DFT results

clean (111) surface of copper, N atom (bonded to H, C and Si) of intact adsorbed SiH2(NHtBu)2, θ = 0.67 nm⁻²
functional: PBEsol ΔSCF on r2SCAN+rVV10 geometries
remark: not checked against measurements
core-level N 1s binding-energy shift (relative to N bonded to H, C and Si in gaseous SiH2(NHtBu)2, after adding the adsorbate-free surface's work function): -0.42 eV

hexagonal gallium nitride, germanium–indium complex (Ge_Ga–In_Ga), charge +1, atom: N with 1 Ge at 1.86 Å, 2 Ga at 1.97 to 1.98 Å and 1 In at 2.14 Å, 1.9 Å from the defect
functional: PBEsol ΔSCF on r2SCAN geometries
remark: such values missed their lab check
N 1s core-level shift relative to the perfect crystal: 0.74 eV

hydroxylated (1̄11) facet of m-HfO₂ bearing 2.3 terminal and 2.3 bridging OH groups plus 2.3 adsorbed H₂O per nm², N atom (in C12H33HfN4; bonded to H, 2 C and Hf) of reacted Hf(NEtMe)4 (turned into C12H33HfN4 (with H from the slab, on Hf and O)), θ = 0.76 nm⁻²
functional: r2SCAN ΔSCF on r2SCAN+rVV10 geometries
remark: not checked against measurements; other products may be lower
XPS chemical shift of N 1s referenced to N bonded to 2 C and one Hf in TEMAHf vapor: 1.86 eV
initial-state contribution to the N 1s core-level shift relative to N bonded to 2 C and Hf in gas-phase Hf(NEtMe)4: 2.19 eV
final-state contribution to the N 1s core-level shift relative to N bonded to 2 C and Hf in gas-phase Hf(NEtMe)4: -0.33 eV

Si₃N₄ on polar GaN surfaces, N atom (bonded to 3 Si at 1.71 to 1.83 Å; 4.8 Å from the defect's centre; 5.3 Å into the amorphous Si3N4 from the interface at the N face (000-1) of GaN) at an N vacancy (charge -1; 5.1 Å into the amorphous Si3N4 from the interface at the Ga face (0001) of GaN) in a stack
functional: PBEsol ΔSCF on HSE06 geometries
remark: atoms' shifts narrowly missed their lab check; one small model of the interface; includes a wider rearrangement of the stack; atoms move off their sites; a lower structure may be missing; includes this model's interface dipole
EB(N 1s) − ⟨EB⟩(N 1s inside defect-free GaN): -0.35 eV
initial-state component of the N 1s binding-energy shift, referenced to the average peak position inside the pristine GaN: -1.12 eV
N 1s final-state shift vs. the average peak position in the interior of the pristine GaN: 0.77 eV

hydroxylated α-Al₂O₃(0001) termination with 15.3 μ-OH/nm², N atom (in C10H24N3W; bonded to 2 C and W) of the adsorbed product of the step O-H* + W(NtBu)2(NMe2)2 → O-W(NtBu)2(NMe2)* + HNMe2, θ = 0.73 nm⁻²
functional: PBEsol ΔSCF on r2SCAN+rVV10 geometries
remark: not checked against measurements; the product may have lower forms
N 1s XPS binding-energy shift relative to the N with 2 C neighbours and one W neighbour in gas-phase W(NtBu)2(NMe2)2: -1.68 eV

clean (111) surface of platinum, N atom (in C2H6N; bonded to 2 C, and to 2 Pt of the surface) of the adsorbed product of the step Ti(NMe2)4 → Ti(NMe2)3* + NMe2*, θ = 0.94 nm⁻²
functional: PBEsol ΔSCF on r2SCAN+rVV10 geometries
remark: not checked against measurements; the program warned about the relaxation's electronic state; the product may have lower forms
N 1s binding energy shift with respect to N bound to 2 C and one Ti in gas-phase TDMAT (work function of the adsorbate-free surface added): 1.56 eV

disilicon dinitride oxide in Cmc2₁, No. 36, aluminum–fluorine complex (Al_Si–F_O), charge 0, atom: N with 2 Si at 1.69 Å and 1 Al at 1.79 Å, 1.8 Å from the defect
functional: r2SCAN ΔSCF
remark: such values missed their lab check
N 1s core-level shift relative to the perfect crystal: -0.73 eV
N 1s initial-state CLS vs. defect-free bulk: -0.74 eV
core-hole screening component of the nitrogen 1s XPS chemical shift vs. the defect-free crystal: 0.01 eV

bare Mo(110), N atom (bonded to 2 C and Si, and to Mo of the surface) of intact adsorbed SiH2(NMe2)2, coverage 0.89 per nm²
functional: r2SCAN ΔSCF on r2SCAN+rVV10 geometries
remark: not checked against measurements
core-level N 1s binding-energy shift (relative to N bonded to 2 C and Si in gaseous SiH2(NMe2)2, after adding the adsorbate-free surface's work function): -0.49 eV
initial-state part of the N 1s shift (relative to N bonded to 2 C and Si in gaseous SiH2(NMe2)2, after adding the adsorbate-free surface's work function): 2.10 eV
final-state (screening) part of the N 1s shift (relative to N bonded to 2 C and Si in gaseous SiH2(NMe2)2, after adding the adsorbate-free surface's work function): -2.59 eV

clean Si(100)-p(2×2) surface with asymmetric dimers, N atom (bonded to 2 C and Hf, and to Si of the surface; one of 2 alike) of intact adsorbed Hf(NEtMe)4, θ = 0.42 nm⁻²
functional: r2SCAN ΔSCF on r2SCAN+rVV10 geometries
remark: not checked against measurements
XPS chemical shift of N 1s referenced to N bonded to 2 C and one Hf in TEMAHf vapor: 1.46 eV
initial-state contribution to the N 1s core-level shift relative to N bonded to 2 C and Hf in gas-phase Hf(NEtMe)4: 3.04 eV
final-state contribution to the N 1s core-level shift relative to N bonded to 2 C and Hf in gas-phase Hf(NEtMe)4: -1.58 eV

(101) surface of α-cristobalite SiO₂ with a single-silanol density of 4.9 nm⁻², N atom (in C6H18N3Zr; bonded to 2 H and Zr; accepting an H bond from O) of the adsorbed product of the step O-Zr(NEtMe)3* + NH3 → O-Zr(NH2)(NEtMe)2* + HNEtMe (earlier: Zr(NEtMe)4 binds at O-H and loses NEtMe as HNEtMe), θ = 0.61 nm⁻²
functional: PBEsol ΔSCF on r2SCAN+rVV10 geometries
remark: not checked against measurements; the product may have lower forms
N 1s chemical shift referenced to the nitrogen atom bonded to 3 H in the free NH₃ molecule: -2.14 eV

h-boron nitride in P6₃/mmc, No. 194, beryllium–vacancy complex (Be_B–Vac_N), at the measured lattice, charge +2, atom: N with 2 B at 1.39 to 1.44 Å and 1 Be at 1.57 Å, 1.6 Å from the defect
functional: r2SCAN ΔSCF
remark: such values missed their lab check
N 1s core-level shift relative to the perfect crystal: 0.21 eV
N 1s initial-state CLS vs. defect-free bulk: 0.31 eV
core-hole screening component of the nitrogen 1s XPS chemical shift vs. the defect-free crystal: -0.10 eV

clean NiSi(010) (Pnma setting, b the shortest axis), N atom (bonded to 2 C and Ta; N-C 1.45 Å, N-Ta 1.94 Å; one of 2 alike) of intact adsorbed Ta(NMe2)5, θ = 0.44 nm⁻²
functional: r2SCAN ΔSCF on r2SCAN+rVV10 geometries
remark: not checked against measurements; the thin slab distorts; the surface is metastable, as it has a lower form; at best metastable, as a reacted form is lower; a charge-transfer final state, so the main line may lie higher
core-level N 1s binding-energy shift (relative to N bonded to 2 C and Ta in gaseous Ta(NMe2)5, a mean over 5 such atoms, after adding the adsorbate-free surface's work function): 1.15 eV
final-state (screening) part of the N 1s shift (relative to N bonded to 2 C and Ta in gaseous Ta(NMe2)5, a mean over 5 such atoms, after adding the adsorbate-free surface's work function): -1.76 eV